Crystal, Space group, System, Theory, E_form [eV/atom]
CsAgHg2I6, P1, NSP calculation, r²SCAN+rVV10, -0.62
LiBaAsP6, R3, -, r²SCAN, -0.42
trirutile Fe2TeO6, -, -, r²SCAN, -1.43
Zr2Al3C4, P-6m2, -, r²SCAN, -0.45